Calculations on Tl₂C₂O₄ (thallium(I) oxalate) (Pbam) with r²SCAN+rVV10 yield a net magnetization of 0.00 μB/atom.

With DFT-r2SCAN, we obtain for Ca₃SnTe₄ (Pm3̄m) a net magnetization of 0.00 μB/atom.

With r²SCAN+rVV10, we obtain for Mg₄P₂IBr (I4̄2m) a net magnetization of 0.00 μB/atom.

With r²SCAN+U, we obtain for Ag2V2O7 (C2/c) a net magnetization of 0.00 μB/atom.

With r²SCAN+rVV10, we obtain for LuAgTe₂ (P4̄2₁m) a net magnetization of 0.00 μB/atom.

Calculations on HfTi5Bi2 (P4/mmm) with DFT-r2SCAN yield a net magnetization of 0.00 μB/atom.

With DFT-r2SCAN, we obtain for KSrSiTe3 (Cmce) a net magnetization of 0.00 μB/atom.

Calculations on LiCa₂Mg₁₂Ni₄AlO₂₀ (C2/m) with r²SCAN+U+rVV10 yield a net magnetization of 0.00 μB/atom.

Calculations on BaAg5 (P6/mmm) with DFT-r2SCAN yield a net magnetization of 0.00 μB/atom.

Calculations on Ta₃W₂Sn₂ (I4/mmm) with DFT-r2SCAN yield a net magnetization of 0.00 μB/atom.

With DFT-r2SCAN, we obtain for AlGeSbO₆ (P4₂nm) a net magnetization of 0.00 μB/atom.

Calculations on Ac₂NTe (P4/nmm) with DFT-r2SCAN yield a net magnetization of 0.00 μB/atom.

With DFT-r2SCAN, we obtain for Zr₅Ge₂Si (I4/mcm) a net magnetization of 0.00 μB/atom.

Calculations on CaHf₂N₃ (C2/m) with r²SCAN+rVV10 yield a net magnetization of 0.00 μB/atom.

Calculations on ScTa2N2 (R-3m) with DFT-r2SCAN yield a net magnetization of 0.00 μB/atom.

Calculations on In₂SiO₅ (P1̄) with r²SCAN+rVV10 yield a net magnetization of 0.00 μB/atom.

Calculations on Mg₁₂Ni₂₃VO₃₆ (Amm2) with r²SCAN+U (remark: the magnetic order is undecided) yield a net magnetization of 0.01 μB/atom.

With DFT-r2SCAN, we obtain for MgNb3O6 (P6322) a net magnetization of 0.00 μB/atom.

With r²SCAN+rVV10, we obtain for PbS (lead sulfide) (P4/ncc) a net magnetization of 0.00 μB/atom.

Calculations on Ru₂PtGa₄ (Amm2) with DFT-r2SCAN (remark: the magnetic order is undecided) yield a net magnetization of 0.03 μB/atom.

Calculations on CaVSiO₄ (Pnma) with DFT-r2SCAN yield a net magnetization of 0.00 μB/atom.

Calculations on NaBi2OS2Cl (P4/nmm) with r²SCAN+rVV10 yield a net magnetization of 0.00 μB/atom.

With DFT-r2SCAN, we obtain for Mo8NiP3 (P1) a net magnetization of 0.00 μB/atom.

Calculations on BeGeN₂ (P2₁) with DFT-HSE06 yield a net magnetization of 0.00 μB/atom.